Calculations on an O atom (neighbours Ga at 1.81 Å (which has 4 O), In at 2.06 Å (6 O), In at 2.10 Å (5 O)) in amorphous InGaZnO4 (a-InGaZnO4) (defect-free, quenched sample 8, 1 eV broadening, energy scale calibrated to ZnO's measured peak) with r²SCAN with half a core hole (remark: not checked against measurements; a learned potential made the glass) yield a peak cross-section of the O K-edge absorption (1st of 3 peaks) of 0.75 Mb, a peak cross-section of the O K-edge absorption (2nd of 3 peaks) of 0.97 Mb and a peak cross-section of the O K-edge absorption (3rd of 3 peaks) of 0.95 Mb.
With r²SCAN with half a core hole, we obtain for an O atom (neighbours In at 2.13 Å (which has 6 O), In at 2.17 Å (5 O), In at 2.18 Å (5 O), In at 2.23 Å (6 O)) in a-InGaZnO (In:Ga:Zn = 5:1:6) (defect-free, quenched sample 1, 1 eV broadening, energy scale calibrated to ZnO's measured peak) (remark: not checked against measurements; a learned potential made the glass) a peak cross-section of the O K-edge absorption (1st of 2 peaks) of 1.00 Mb and a peak cross-section of the O K-edge absorption (2nd of 2 peaks) of 1.11 Mb.
With r²SCAN with half a core hole, we obtain for an O atom (neighbours Ga at 1.86 Å (which has 4 O), Ga at 1.88 Å (4 O), In at 2.43 Å (6 O)) in amorphous In-Ga oxide (In:Ga = 3:1) (defect-free, quenched sample 2, 1 eV broadening, energy scale calibrated to ZnO's measured peak) (remark: not checked against measurements; a learned potential made the glass) a peak cross-section of the O K-edge absorption (1st of 2 peaks) of 1.23 Mb and a peak cross-section of the O K-edge absorption (2nd of 2 peaks) of 0.82 Mb.
With LAK with a full core hole on r²SCAN geometries, we obtain for an O atom (neighbours In at 2.11 Å (which has 6 O), In at 2.12 Å (6 O), In at 2.21 Å (6 O)) in amorphous In-Ga-Zn oxide (In:Ga:Zn = 5:1:3) (defect-free, quenched sample 1, 1 eV broadening, energy scale calibrated to ZnO's measured peak) (remark: not checked against measurements; a learned potential made the glass) a peak cross-section of the O K-edge absorption (1st of 5 peaks) of 0.85 Mb, a peak cross-section of the O K-edge absorption (2nd of 5 peaks) of 0.70 Mb, a peak cross-section of the O K-edge absorption (3rd of 5 peaks) of 0.71 Mb, a peak cross-section of the O K-edge absorption (4th of 5 peaks) of 0.41 Mb and a peak cross-section of the O K-edge absorption (5th of 5 peaks) of 0.43 Mb.
With LAK with a full core hole on r²SCAN geometries, we obtain for an O atom (neighbours Ga at 1.87 Å (which has 4 O), Zn at 1.99 Å (3 O), Zn at 2.14 Å (4 O), In at 2.17 Å (6 O)) in a-InGaZnO (In:Ga:Zn = 1:1:2) (defect-free, quenched sample 2, 1 eV broadening, energy scale calibrated to ZnO's measured peak) (remark: not checked against measurements; a learned potential made the glass) a peak cross-section of the O K-edge absorption (1st of 2 peaks) of 1.08 Mb and a peak cross-section of the O K-edge absorption (2nd of 2 peaks) of 1.08 Mb.
Calculations on an O atom (neighbours In at 2.13 Å (which has 5 O), In at 2.16 Å (5 O), In at 2.28 Å (6 O), In at 2.42 Å (5 O); 2.72 Å from the defect) at an O vacancy (charge 0; the missing O was bonded to 4 In; nearest metals In at 1.9 Å, In at 2.1 Å, In at 2.3 Å, In at 2.3 Å and In at 3.4 Å) in a-InGaZnO (In:Ga:Zn = 10:1:1) (1 eV broadening, energy scale calibrated to ZnO's measured peak) with LAK with a full core hole on r²SCAN geometries (remark: not checked against measurements; a learned potential made the glass) yield a peak cross-section of the O K-edge absorption (1st of 3 peaks) of 0.81 Mb, a peak cross-section of the O K-edge absorption (2nd of 3 peaks) of 0.78 Mb and a peak cross-section of the O K-edge absorption (3rd of 3 peaks) of 0.34 Mb.
Calculations on an O atom (neighbours Ga at 1.94 Å (which has 5 O), Zn at 2.05 Å (4 O), In at 2.21 Å (5 O), In at 2.23 Å (6 O); 2.57 Å from the defect) at an O vacancy (charge +2; the missing O was bonded to 3 In and 1 Zn; nearest metals Zn at 2.1 Å, In at 2.4 Å, In at 2.7 Å, In at 2.8 Å and Ga at 3.2 Å) in a-InGaZnO (In:Ga:Zn = 4:1:1) (1 eV broadening, energy scale calibrated to ZnO's measured peak) with r²SCAN with half a core hole (remark: not checked against measurements; a learned potential made the glass; includes a lasting rearrangement of the glass) yield a peak cross-section of the O K-edge absorption (1st of 2 peaks) of 1.08 Mb and a peak cross-section of the O K-edge absorption (2nd of 2 peaks) of 0.99 Mb.
With LAK with a full core hole on r²SCAN geometries, we obtain for an O atom (neighbours Ga at 1.82 Å (which has 4 O), In at 2.11 Å (5 O), In at 2.23 Å (6 O)) in a-InGaZnO (In:Ga:Zn = 2:1:1) (defect-free, quenched sample 1, 1 eV broadening, energy scale calibrated to ZnO's measured peak) (remark: not checked against measurements; a learned potential made the glass) a peak cross-section of the O K-edge absorption (1st of 2 peaks) of 0.95 Mb and a peak cross-section of the O K-edge absorption (2nd of 2 peaks) of 0.84 Mb.